Relaxed structures from a DFT study of these cases:
- a 2-atom In cluster on β-Si3N4(10-10) with 4.5 NH2 and 4.5 NH per nm²
- a single In adatom on β-Si3N4(10-10) with 4.5 NH2 and 4.5 NH per nm²
- a 3-atom In cluster on β-Si3N4(10-10) with 4.5 NH2 and 4.5 NH per nm²
- a 4-atom In cluster on β-Si3N4(10-10) with 4.5 NH2 and 4.5 NH per nm²
- a 5-atom In cluster on β-Si3N4(10-10) with 4.5 NH2 and 4.5 NH per nm²
- a 6-atom In cluster on β-Si3N4(10-10) with 4.5 NH2 and 4.5 NH per nm²

They can include metastable forms and reference structures, such as a clean host or a free molecule. Learned potentials proposed many of the starting structures, and made any amorphous part.

A slab (H30In6N54Si36), relaxed in r2SCAN+rVV10 with the first 48 atoms held:
126
Lattice="11.5584 0 0 -1.5723 11.451 0 0 0 27.6" pbc="T T F"
H 10.956 0.417 2
H 8.768 2.326 2
H 6.58 4.234 2
H 4.391 6.142 2
H 2.203 8.051 2
H 0.014 9.96 2
H 4.838 0.961 3.159
H 2.649 2.87 3.159
H 0.461 4.778 3.159
H 9.831 6.686 3.159
H 7.642 8.595 3.159
H 5.454 10.504 3.159
Si 10.872 0.317 3.477
Si 8.683 2.225 3.477
Si 6.495 4.134 3.477
Si 4.306 6.042 3.477
Si 2.118 7.951 3.477
Si -0.071 9.859 3.477
N 5.232 0.477 3.956
N 9.247 0.663 3.975
N 3.044 2.386 3.956
N 7.058 2.571 3.975
N 0.855 4.294 3.956
N 4.87 4.48 3.975
N 10.225 6.203 3.956
N 2.681 6.388 3.975
N 8.037 8.111 3.956
N 0.493 8.297 3.975
N 5.848 10.02 3.956
N 9.863 10.205 3.975
N 0.355 1.511 4.179
N 9.725 3.42 4.179
N 7.536 5.328 4.179
N 5.348 7.237 4.179
N 3.159 9.145 4.179
N 0.971 11.054 4.179
Si 1.998 1.186 4.629
Si -0.19 3.095 4.629
Si 9.18 5.004 4.629
Si 6.991 6.912 4.629
Si 4.803 8.82 4.629
Si 2.614 10.729 4.629
Si 6.138 1.516 4.997
Si 3.95 3.425 4.997
Si 1.761 5.333 4.997
Si -0.427 7.242 4.997
Si 8.943 9.15 4.997
Si 6.754 11.059 4.997
N 2.876 4.418 5.948
N 0.684 6.323 5.943
N 10.053 8.226 5.942
N 7.873 10.145 5.945
N 7.26 0.605 5.951
N 5.068 2.512 5.952
N 2.127 1.275 6.359
N -0.066 3.185 6.361
N 9.306 5.1 6.359
N 7.103 7 6.353
N 4.901 8.896 6.352
N 2.727 10.81 6.358
Si 3.25 0.359 7.316
Si 1.072 2.277 7.307
Si 10.444 4.202 7.308
Si 8.239 6.102 7.306
Si 6.039 7.995 7.305
Si 3.853 9.896 7.315
Si 7.381 0.726 7.679
Si 5.192 2.648 7.679
Si 3.008 4.568 7.675
Si 0.827 6.477 7.666
Si 10.191 8.37 7.661
Si 7.997 10.271 7.668
N 2.46 6.149 8.135
N 0.271 8.057 8.121
N 9.64 9.947 8.133
N 9.033 0.407 8.164
N 6.838 2.315 8.161
N 4.645 4.229 8.158
N 4.151 1.44 8.303
N 1.967 3.352 8.303
N -0.205 5.261 8.294
N 9.155 7.166 8.275
N 6.951 9.074 8.261
N 4.764 10.976 8.28
N 0.176 1.236 8.376
N 9.544 3.165 8.39
N 7.346 5.069 8.383
N 5.156 6.975 8.392
N 2.969 8.883 8.413
N 0.786 10.791 8.408
Si 10.1 1.591 8.808
Si 7.904 3.497 8.817
Si -0.856 11.103 8.838
Si 5.709 5.404 8.859
Si 3.525 7.3 8.882
Si 1.332 9.2 8.866
H 4.397 1.077 9.215
H 2.277 2.943 9.174
H 0.072 4.883 9.189
H 9.105 7.037 9.275
H 6.817 9.018 9.266
H 4.875 10.731 9.261
N -1.092 10.927 10.545
N 10.02 1.494 10.582
N 7.809 3.318 10.578
N 5.683 5.142 10.574
N 3.467 6.981 10.571
N 1.224 8.875 10.552
H 10.655 0.725 10.86
H 6.905 3.74 10.858
H 4.74 5.245 10.941
H 9.954 10.128 10.897
H 10.419 2.331 11.001
H 8.518 3.88 11.045
H 2.55 7.171 10.959
H 0.305 8.809 10.961
H 6.251 5.815 11.085
H 4.144 7.506 11.12
H 1.841 9.387 11.174
H -0.361 11.187 11.191
In 7.974 1.215 11.672
In 6.979 9.441 11.916
In 4.387 10.538 12.223
In 9.536 0.294 14.154
In 6.748 0.801 14.472
In 6.916 9.095 14.741

A slab (H30In6N54Si36), relaxed in r2SCAN+rVV10 with the first 48 atoms held:
126
Lattice="11.5584 0 0 -1.5723 11.451 0 0 0 27.6" pbc="T T F"
H 10.956 0.417 2
H 8.768 2.326 2
H 6.58 4.234 2
H 4.391 6.142 2
H 2.203 8.051 2
H 0.014 9.96 2
H 4.838 0.961 3.159
H 2.649 2.87 3.159
H 0.461 4.778 3.159
H 9.831 6.686 3.159
H 7.642 8.595 3.159
H 5.454 10.504 3.159
Si 10.872 0.317 3.477
Si 8.683 2.225 3.477
Si 6.495 4.134 3.477
Si 4.306 6.042 3.477
Si 2.118 7.951 3.477
Si -0.071 9.859 3.477
N 5.232 0.477 3.956
N 9.247 0.663 3.975
N 3.044 2.386 3.956
N 7.058 2.571 3.975
N 0.855 4.294 3.956
N 4.87 4.48 3.975
N 10.225 6.203 3.956
N 2.681 6.388 3.975
N 8.037 8.111 3.956
N 0.493 8.297 3.975
N 5.848 10.02 3.956
N 9.863 10.205 3.975
N 0.355 1.511 4.179
N 9.725 3.42 4.179
N 7.536 5.328 4.179
N 5.348 7.237 4.179
N 3.159 9.145 4.179
N 0.971 11.054 4.179
Si 1.998 1.186 4.629
Si -0.19 3.095 4.629
Si 9.18 5.004 4.629
Si 6.991 6.912 4.629
Si 4.803 8.82 4.629
Si 2.614 10.729 4.629
Si 6.138 1.516 4.997
Si 3.95 3.425 4.997
Si 1.761 5.333 4.997
Si -0.427 7.242 4.997
Si 8.943 9.15 4.997
Si 6.754 11.059 4.997
N 5.069 2.512 5.949
N 2.875 4.415 5.948
N 0.683 6.325 5.943
N 10.054 8.23 5.94
N 7.871 10.141 5.948
N 7.262 0.603 5.951
N 2.12 1.27 6.355
N -0.067 3.184 6.362
N 9.302 5.095 6.36
N 7.114 7.013 6.359
N 4.908 8.902 6.355
N 2.717 10.801 6.353
Si 3.243 0.353 7.309
Si 1.07 2.273 7.306
Si 10.44 4.198 7.307
Si 8.239 6.1 7.309
Si 6.042 8.002 7.314
Si 3.848 9.895 7.313
Si 7.376 0.722 7.681
Si 5.188 2.643 7.676
Si 3.005 4.562 7.675
Si 0.821 6.473 7.666
Si 10.191 8.368 7.66
Si 7.997 10.273 7.673
N 2.455 6.144 8.129
N 0.265 8.05 8.132
N 9.64 9.945 8.13
N 9.031 0.406 8.171
N 6.834 2.312 8.156
N 4.643 4.226 8.157
N 4.14 1.441 8.28
N 1.957 3.353 8.307
N -0.214 5.258 8.308
N 9.163 7.155 8.286
N 6.957 9.073 8.28
N 4.759 10.974 8.271
N 0.173 1.232 8.372
N 9.537 3.162 8.387
N 7.345 5.064 8.384
N 5.155 6.974 8.393
N 2.962 8.878 8.405
N 0.781 10.786 8.402
Si 10.101 1.591 8.813
Si 7.898 3.489 8.814
Si -0.857 11.103 8.835
Si 5.705 5.4 8.856
Si 3.519 7.296 8.875
Si 1.33 9.2 8.87
H 0.167 4.803 9.128
H 4.287 1.154 9.245
H 2.27 2.942 9.177
H 9.387 6.807 9.206
H 6.791 9.045 9.278
H 4.651 10.911 9.281
N -1.102 10.932 10.546
N 10.028 1.516 10.582
N 7.791 3.312 10.579
N 5.676 5.13 10.569
N 3.452 6.965 10.562
N 1.236 8.883 10.556
H 6.88 3.737 10.845
H 10.651 0.743 10.872
H 4.732 5.174 10.943
H 2.542 7.197 10.948
H 10.028 10.077 10.869
H 10.429 2.356 10.993
H 8.491 3.883 11.047
H 0.324 8.767 10.97
H 6.225 5.801 11.098
H 4.145 7.46 11.117
H 1.827 9.433 11.174
H -0.352 11.2 11.172
In 7.957 1.247 11.67
In 4.814 0.77 11.874
In 5.054 10.056 12.153
In 6.621 2.309 14.215
In 6.464 11.299 14.418
In 4.395 0.493 14.688

A slab (H30In6N54Si36), relaxed in r2SCAN+rVV10 with the first 48 atoms held:
126
Lattice="11.5584 0 0 -1.5723 11.451 0 0 0 27.6" pbc="T T F"
H 10.956 0.417 2
H 8.768 2.326 2
H 6.58 4.234 2
H 4.391 6.142 2
H 2.203 8.051 2
H 0.014 9.96 2
H 4.838 0.961 3.159
H 2.649 2.87 3.159
H 0.461 4.778 3.159
H 9.831 6.686 3.159
H 7.642 8.595 3.159
H 5.454 10.504 3.159
Si 10.872 0.317 3.477
Si 8.683 2.225 3.477
Si 6.495 4.134 3.477
Si 4.306 6.042 3.477
Si 2.118 7.951 3.477
Si -0.071 9.859 3.477
N 5.232 0.477 3.956
N 9.247 0.663 3.975
N 3.044 2.386 3.956
N 7.058 2.571 3.975
N 0.855 4.294 3.956
N 4.87 4.48 3.975
N 10.225 6.203 3.956
N 2.681 6.388 3.975
N 8.037 8.111 3.956
N 0.493 8.297 3.975
N 5.848 10.02 3.956
N 9.863 10.205 3.975
N 0.355 1.511 4.179
N 9.725 3.42 4.179
N 7.536 5.328 4.179
N 5.348 7.237 4.179
N 3.159 9.145 4.179
N 0.971 11.054 4.179
Si 1.998 1.186 4.629
Si -0.19 3.095 4.629
Si 9.18 5.004 4.629
Si 6.991 6.912 4.629
Si 4.803 8.82 4.629
Si 2.614 10.729 4.629
Si 6.138 1.516 4.997
Si 3.95 3.425 4.997
Si 1.761 5.333 4.997
Si -0.427 7.242 4.997
Si 8.943 9.15 4.997
Si 6.754 11.059 4.997
N 7.255 0.605 5.947
N 5.065 2.506 5.939
N 2.871 4.415 5.946
N 7.868 10.143 5.95
N 0.692 6.329 5.953
N 10.059 8.233 5.952
N 2.109 1.265 6.35
N -0.074 3.177 6.356
N 9.298 5.086 6.357
N 7.112 6.991 6.356
N 4.931 8.912 6.362
N 2.747 10.826 6.359
Si 3.236 0.357 7.301
Si 1.048 2.257 7.307
Si 10.421 4.168 7.311
Si 8.236 6.076 7.313
Si 6.052 7.984 7.306
Si 3.862 9.91 7.314
Si 7.38 0.737 7.673
Si 5.188 2.637 7.659
Si 2.992 4.539 7.67
Si 0.809 6.455 7.684
Si 10.179 8.365 7.681
Si 7.998 10.277 7.676
N 6.823 2.313 8.143
N 4.632 4.21 8.121
N 9.011 0.402 8.159
N 2.45 6.116 8.171
N 0.258 8.033 8.171
N 9.629 9.944 8.152
N 4.15 1.429 8.262
N 1.95 3.334 8.29
N -0.236 5.247 8.292
N 9.129 7.161 8.292
N 6.938 9.073 8.3
N 4.785 10.96 8.348
N 0.163 1.226 8.38
N 9.529 3.133 8.378
N 7.342 5.047 8.39
N 5.161 6.944 8.376
N 2.96 8.854 8.352
N 0.778 10.778 8.373
Si 5.7 5.36 8.828
Si 3.531 7.287 8.831
Si 1.336 9.206 8.84
Si 10.095 1.562 8.86
Si 7.904 3.467 8.861
Si -0.854 11.101 8.861
H 5.346 10.368 8.961
H 2.125 3.022 9.235
H -0.059 4.935 9.237
H 7.195 8.707 9.211
H 4.202 1.23 9.255
H 9.275 6.875 9.251
N 5.572 5.014 10.51
N 10.083 1.321 10.558
N 7.829 3.197 10.575
N 3.492 7.212 10.587
N 1.324 8.997 10.568
N -0.894 10.813 10.558
H 4.664 4.692 10.819
H 2.678 7.796 10.843
H 4.321 7.703 10.934
H 0.381 9.086 10.939
H 9.196 1.413 11.033
H 6.999 3.65 10.955
H 1.887 9.701 11.042
H 9.746 10.945 10.969
H 10.816 1.763 11.097
H 8.636 3.534 11.088
H -0.217 11.325 11.111
In 5.956 0.729 11.197
H 5.965 5.663 11.186
In 6.432 10.166 12.063
In 8.134 7.941 12.214
In 3.131 5.916 12.729
In 4.158 9.246 13.446
In 5.911 7.104 13.718

A slab (H30In6N54Si36), relaxed in r2SCAN+rVV10 with the first 48 atoms held:
126
Lattice="11.5584 0 0 -1.5723 11.451 0 0 0 27.6" pbc="T T F"
H 10.956 0.417 2
H 8.768 2.326 2
H 6.58 4.234 2
H 4.391 6.142 2
H 2.203 8.051 2
H 0.014 9.96 2
H 4.838 0.961 3.159
H 2.649 2.87 3.159
H 0.461 4.778 3.159
H 9.831 6.686 3.159
H 7.642 8.595 3.159
H 5.454 10.504 3.159
Si 10.872 0.317 3.477
Si 8.683 2.225 3.477
Si 6.495 4.134 3.477
Si 4.306 6.042 3.477
Si 2.118 7.951 3.477
Si -0.071 9.859 3.477
N 5.232 0.477 3.956
N 9.247 0.663 3.975
N 3.044 2.386 3.956
N 7.058 2.571 3.975
N 0.855 4.294 3.956
N 4.87 4.48 3.975
N 10.225 6.203 3.956
N 2.681 6.388 3.975
N 8.037 8.111 3.956
N 0.493 8.297 3.975
N 5.848 10.02 3.956
N 9.863 10.205 3.975
N 0.355 1.511 4.179
N 9.725 3.42 4.179
N 7.536 5.328 4.179
N 5.348 7.237 4.179
N 3.159 9.145 4.179
N 0.971 11.054 4.179
Si 1.998 1.186 4.629
Si -0.19 3.095 4.629
Si 9.18 5.004 4.629
Si 6.991 6.912 4.629
Si 4.803 8.82 4.629
Si 2.614 10.729 4.629
Si 6.138 1.516 4.997
Si 3.95 3.425 4.997
Si 1.761 5.333 4.997
Si -0.427 7.242 4.997
Si 8.943 9.15 4.997
Si 6.754 11.059 4.997
N 7.245 0.594 5.945
N 5.07 2.518 5.946
N 10.051 8.223 5.947
N 7.858 10.133 5.94
N 2.882 4.427 5.955
N 0.691 6.327 5.95
N 2.123 1.282 6.364
N -0.065 3.174 6.359
N 9.3 5.078 6.354
N 7.115 6.992 6.355
N 4.928 8.911 6.352
N 2.733 10.817 6.355
Si 3.22 0.335 7.302
Si 1.029 2.245 7.32
Si 10.409 4.148 7.308
Si 8.234 6.068 7.304
Si 6.045 7.986 7.298
Si 3.85 9.887 7.3
Si 7.373 0.719 7.67
Si 5.194 2.635 7.67
Si 2.989 4.542 7.689
Si 0.798 6.44 7.682
Si 10.163 8.347 7.678
Si 7.979 10.259 7.666
N 8.996 0.381 8.133
N 9.608 9.925 8.12
N 6.817 2.292 8.157
N 4.626 4.198 8.171
N 2.433 6.107 8.19
N 0.239 8.011 8.165
N 4.155 1.399 8.326
N 7.324 5.016 8.343
N -0.205 5.194 8.275
N 5.129 6.935 8.332
N 9.128 7.131 8.304
N 2.938 8.849 8.338
N 6.929 9.056 8.299
N 4.73 10.977 8.294
N 0.139 1.202 8.369
N 9.517 3.104 8.361
N 2.009 3.267 8.351
N 0.75 10.756 8.358
H 2.671 2.623 8.805
Si 7.901 3.46 8.849
Si 5.711 5.38 8.807
Si 3.515 7.295 8.829
Si 1.31 9.188 8.844
H 4.753 0.789 8.894
Si 10.069 1.529 8.859
Si -0.885 11.072 8.862
H -0.038 4.864 9.226
H 9.379 6.774 9.221
H 7.216 8.671 9.189
H 4.944 10.65 9.229
N 9.982 1.227 10.532
N -0.974 10.705 10.534
N 7.847 3.307 10.575
N 5.701 5.332 10.565
N 3.483 7.226 10.587
N 1.297 8.945 10.555
H 2.596 7.707 10.837
H 4.868 5.831 10.888
H 6.499 5.84 10.943
H 0.351 8.985 10.926
H 9.643 10.826 10.89
H 9.091 1.036 10.978
In 1.592 3.292 11.049
H 8.75 3.372 11.032
H 7.186 3.912 11.045
H 4.217 7.82 10.974
H 1.823 9.666 11.051
H -0.359 11.266 11.12
In 3.65 1.242 11.205
H 10.611 1.722 11.156
In -0.285 5.791 11.787
In 6.58 1.314 12.12
In 4.697 3.789 12.411
In 2.582 5.705 12.617

A slab (H30In6N54Si36), relaxed in r2SCAN+rVV10 with the first 48 atoms held:
126
Lattice="11.5584 0 0 -1.5723 11.451 0 0 0 27.6" pbc="T T F"
H 10.956 0.417 2
H 8.768 2.326 2
H 6.58 4.234 2
H 4.391 6.142 2
H 2.203 8.051 2
H 0.014 9.96 2
H 4.838 0.961 3.159
H 2.649 2.87 3.159
H 0.461 4.778 3.159
H 9.831 6.686 3.159
H 7.642 8.595 3.159
H 5.454 10.504 3.159
Si 10.872 0.317 3.477
Si 8.683 2.225 3.477
Si 6.495 4.134 3.477
Si 4.306 6.042 3.477
Si 2.118 7.951 3.477
Si -0.071 9.859 3.477
N 5.232 0.477 3.956
N 9.247 0.663 3.975
N 3.044 2.386 3.956
N 7.058 2.571 3.975
N 0.855 4.294 3.956
N 4.87 4.48 3.975
N 10.225 6.203 3.956
N 2.681 6.388 3.975
N 8.037 8.111 3.956
N 0.493 8.297 3.975
N 5.848 10.02 3.956
N 9.863 10.205 3.975
N 0.355 1.511 4.179
N 9.725 3.42 4.179
N 7.536 5.328 4.179
N 5.348 7.237 4.179
N 3.159 9.145 4.179
N 0.971 11.054 4.179
Si 1.998 1.186 4.629
Si -0.19 3.095 4.629
Si 9.18 5.004 4.629
Si 6.991 6.912 4.629
Si 4.803 8.82 4.629
Si 2.614 10.729 4.629
Si 6.138 1.516 4.997
Si 3.95 3.425 4.997
Si 1.761 5.333 4.997
Si -0.427 7.242 4.997
Si 8.943 9.15 4.997
Si 6.754 11.059 4.997
N 7.255 0.6 5.95
N 10.059 8.227 5.948
N 7.868 10.136 5.944
N 5.074 2.512 5.952
N 2.881 4.416 5.952
N 0.691 6.324 5.95
N 2.104 1.285 6.352
N -0.076 3.197 6.355
N 9.291 5.106 6.355
N 7.095 7.006 6.356
N 4.904 8.909 6.352
N 2.726 10.836 6.354
Si 3.235 0.378 7.306
Si 1.051 2.282 7.308
Si 10.426 4.196 7.307
Si 8.238 6.108 7.306
Si 6.046 8.016 7.303
Si 3.855 9.923 7.302
Si 7.389 0.735 7.676
Si 5.203 2.647 7.678
Si 3.007 4.554 7.676
Si 0.818 6.476 7.676
Si 10.19 8.378 7.675
Si 7.999 10.28 7.668
N 9.03 0.409 8.146
N 2.462 6.138 8.148
N 9.639 9.959 8.131
N 6.848 2.318 8.166
N 4.653 4.228 8.165
N 0.273 8.059 8.152
N 4.154 1.446 8.274
N 1.972 3.346 8.282
N -0.216 5.262 8.28
N 9.152 7.167 8.286
N 6.958 9.075 8.277
N 4.776 10.979 8.278
N 0.161 1.262 8.394
N 9.532 3.165 8.381
N 7.336 5.077 8.381
N 5.15 6.991 8.394
N 2.955 8.896 8.369
N 0.766 10.816 8.392
Si 10.081 1.586 8.844
Si 7.899 3.513 8.848
Si 5.701 5.422 8.826
Si 3.512 7.325 8.822
Si 1.329 9.24 8.855
Si -0.873 11.125 8.855
H 3.98 1.42 9.27
H 1.875 3.256 9.284
H -0.393 5.238 9.274
H 8.914 7.207 9.269
H 6.779 9.07 9.276
H 4.797 10.782 9.274
N -0.995 10.815 10.54
N 9.865 1.444 10.551
N 7.761 3.374 10.593
N 5.598 5.297 10.578
N 3.405 7.175 10.564
N 1.3 9.01 10.57
H 2.502 7.591 10.841
H 9.527 0.556 10.911
H 8.417 2.628 10.876
H 6.061 4.438 10.88
H 9.667 10.527 10.912
H 6.106 6.062 11.031
H 4.108 7.782 11
H 0.381 9.208 10.957
H 8.063 4.212 11.085
H 1.965 9.607 11.06
H 10.593 1.795 11.158
H -0.52 11.415 11.201
In 5.666 1.682 11.674
In 3.566 5.188 11.924
In 7.494 8.559 12.103
In 5.733 10.698 12.174
In 5.371 7.392 13.587
In 3.626 9.609 13.678

A slab (H30In6N54Si36), relaxed in PBEsol with the first 48 atoms held:
126
Lattice="11.5584 0 0 -1.5723 11.451 0 0 0 27.6" pbc="T T F"
H 10.956 0.417 2
H 8.768 2.326 2
H 6.58 4.234 2
H 4.391 6.142 2
H 2.203 8.051 2
H 0.014 9.96 2
H 4.838 0.961 3.159
H 2.649 2.87 3.159
H 0.461 4.778 3.159
H 9.831 6.686 3.159
H 7.642 8.595 3.159
H 5.454 10.504 3.159
Si 10.872 0.317 3.477
Si 8.683 2.225 3.477
Si 6.495 4.134 3.477
Si 4.306 6.042 3.477
Si 2.118 7.951 3.477
Si -0.071 9.859 3.477
N 5.232 0.477 3.956
N 9.247 0.663 3.975
N 3.044 2.386 3.956
N 7.058 2.571 3.975
N 0.855 4.294 3.956
N 4.87 4.48 3.975
N 10.225 6.203 3.956
N 2.681 6.388 3.975
N 8.037 8.111 3.956
N 0.493 8.297 3.975
N 5.848 10.02 3.956
N 9.863 10.205 3.975
N 0.355 1.511 4.179
N 9.725 3.42 4.179
N 7.536 5.328 4.179
N 5.348 7.237 4.179
N 3.159 9.145 4.179
N 0.971 11.054 4.179
Si 1.998 1.186 4.629
Si -0.19 3.095 4.629
Si 9.18 5.004 4.629
Si 6.991 6.912 4.629
Si 4.803 8.82 4.629
Si 2.614 10.729 4.629
Si 6.138 1.516 4.997
Si 3.95 3.425 4.997
Si 1.761 5.333 4.997
Si -0.427 7.242 4.997
Si 8.943 9.15 4.997
Si 6.754 11.059 4.997
N 5.074 2.521 5.949
N 7.863 10.139 5.947
N 7.248 0.597 5.951
N 2.884 4.428 5.96
N 0.693 6.329 5.957
N 10.055 8.227 5.954
N 2.126 1.288 6.368
N -0.063 3.177 6.365
N 9.301 5.079 6.361
N 7.117 6.995 6.361
N 4.933 8.915 6.359
N 2.74 10.823 6.361
Si 3.23 0.348 7.312
Si 1.039 2.256 7.334
Si 10.419 4.158 7.322
Si 8.243 6.079 7.318
Si 6.056 7.998 7.312
Si 3.859 9.896 7.311
Si 7.385 0.733 7.678
Si 5.202 2.647 7.677
Si 2.996 4.549 7.699
Si 0.81 6.449 7.693
Si 10.175 8.358 7.69
Si 7.991 10.273 7.677
N 9.009 0.398 8.149
N 9.622 9.939 8.138
N 6.83 2.309 8.161
N 4.638 4.212 8.175
N 2.448 6.12 8.199
N 0.253 8.023 8.18
N -0.186 5.196 8.296
N 9.136 7.143 8.326
N 6.937 9.071 8.321
N 4.732 10.994 8.319
N 0.148 1.217 8.395
N 4.178 1.399 8.35
N 9.529 3.125 8.4
N 2.033 3.262 8.374
N 7.337 5.037 8.378
N 5.145 6.954 8.368
N 2.952 8.863 8.365
N 0.761 10.77 8.378
H 4.839 0.748 8.834
H 2.718 2.604 8.813
Si 5.717 5.39 8.84
Si 10.079 1.544 8.898
Si 7.907 3.471 8.877
Si 3.524 7.305 8.864
Si 1.322 9.203 8.873
Si -0.873 11.087 8.895
H 9.404 6.769 9.243
H 7.279 8.645 9.184
H 4.993 10.629 9.24
H -0.022 4.863 9.261
N 10.001 1.231 10.58
N 7.8 3.306 10.607
N 5.654 5.317 10.602
N 3.46 7.229 10.627
N 1.304 8.966 10.594
N -0.958 10.729 10.577
H 4.778 5.797 10.898
H 2.551 7.726 10.857
H 9.652 10.929 10.922
H 9.083 1.122 11.028
H 7.019 3.852 10.996
H 6.427 5.855 11.014
H 4.192 7.83 11.028
H 0.339 9.044 10.951
In 1.643 3.258 11.054
H 8.662 3.557 11.104
H 1.836 9.715 11.072
H -0.315 11.314 11.132
In 3.7 1.193 11.164
H 10.64 1.775 11.174
In -0.279 5.704 11.776
In 6.608 1.329 12.163
In 4.648 3.75 12.428
In 2.55 5.68 12.653

A slab (H30In6N54Si36), relaxed in rev-vdW-DF2 with the first 48 atoms held:
126
Lattice="11.5584 0 0 -1.5723 11.451 0 0 0 27.6" pbc="T T F"
H 10.956 0.417 2
H 8.768 2.326 2
H 6.58 4.234 2
H 4.391 6.142 2
H 2.203 8.051 2
H 0.014 9.96 2
H 4.838 0.961 3.159
H 2.649 2.87 3.159
H 0.461 4.778 3.159
H 9.831 6.686 3.159
H 7.642 8.595 3.159
H 5.454 10.504 3.159
Si 10.872 0.317 3.477
Si 8.683 2.225 3.477
Si 6.495 4.134 3.477
Si 4.306 6.042 3.477
Si 2.118 7.951 3.477
Si -0.071 9.859 3.477
N 5.232 0.477 3.956
N 9.247 0.663 3.975
N 3.044 2.386 3.956
N 7.058 2.571 3.975
N 0.855 4.294 3.956
N 4.87 4.48 3.975
N 10.225 6.203 3.956
N 2.681 6.388 3.975
N 8.037 8.111 3.956
N 0.493 8.297 3.975
N 5.848 10.02 3.956
N 9.863 10.205 3.975
N 0.355 1.511 4.179
N 9.725 3.42 4.179
N 7.536 5.328 4.179
N 5.348 7.237 4.179
N 3.159 9.145 4.179
N 0.971 11.054 4.179
Si 1.998 1.186 4.629
Si -0.19 3.095 4.629
Si 9.18 5.004 4.629
Si 6.991 6.912 4.629
Si 4.803 8.82 4.629
Si 2.614 10.729 4.629
Si 6.138 1.516 4.997
Si 3.95 3.425 4.997
Si 1.761 5.333 4.997
Si -0.427 7.242 4.997
Si 8.943 9.15 4.997
Si 6.754 11.059 4.997
N 7.246 0.595 5.956
N 5.071 2.518 5.956
N 2.884 4.429 5.965
N 0.692 6.327 5.96
N 10.052 8.224 5.956
N 7.859 10.134 5.951
N 2.123 1.282 6.374
N -0.065 3.175 6.37
N 9.297 5.076 6.364
N 7.114 6.992 6.364
N 4.927 8.91 6.362
N 2.733 10.817 6.365
Si 3.231 0.347 7.325
Si 1.041 2.258 7.344
Si 10.419 4.16 7.329
Si 8.241 6.077 7.326
Si 6.055 7.996 7.319
Si 3.858 9.897 7.32
Si 7.385 0.734 7.687
Si 5.204 2.648 7.689
Si 3 4.555 7.708
Si 0.814 6.456 7.699
Si 10.179 8.362 7.693
Si 7.994 10.276 7.682
N 9.63 9.947 8.134
N 9.016 0.404 8.151
N 6.834 2.313 8.175
N 4.642 4.217 8.193
N 2.452 6.128 8.211
N 0.258 8.032 8.18
N -0.192 5.208 8.301
N 9.14 7.146 8.326
N 6.941 9.072 8.322
N 4.742 10.989 8.321
N 0.159 1.224 8.425
N 4.162 1.416 8.353
N 9.538 3.13 8.422
N 2.017 3.284 8.379
N 7.344 5.041 8.404
N 5.153 6.958 8.388
N 2.958 8.871 8.392
N 0.771 10.778 8.415
Si 10.084 1.545 8.91
H 2.666 2.644 8.875
Si 7.913 3.473 8.9
Si 5.722 5.393 8.866
Si 3.532 7.311 8.882
Si 1.326 9.201 8.894
Si -0.871 11.086 8.91
H 4.733 0.82 8.972
H 7.197 8.707 9.239
H -0.052 4.902 9.272
H 9.354 6.812 9.269
H 4.955 10.655 9.263
N 9.982 1.216 10.591
N 7.819 3.294 10.635
N 5.674 5.309 10.63
N 3.495 7.224 10.646
N 1.276 8.932 10.613
N -0.987 10.697 10.589
H 4.788 5.748 10.937
H 2.589 7.673 10.91
H 9.613 10.833 10.925
H 9.066 1.065 11.021
H 7.082 3.873 11.049
H 6.426 5.88 11.036
H 4.225 7.832 11.041
H 0.312 9.023 10.958
H 8.7 3.466 11.126
H 1.824 9.636 11.132
H 10.603 1.733 11.221
In 1.569 3.34 11.211
H -0.381 11.268 11.193
In 3.613 1.208 11.37
In -0.32 5.91 11.879
In 6.6 1.243 12.221
In 4.687 3.772 12.655
In 2.564 5.765 12.883
